Formula; Functional; net magnetization [μB/atom]
tetragonal chalcocite (copper(I) sulfide); r²SCAN+rVV10; 0.00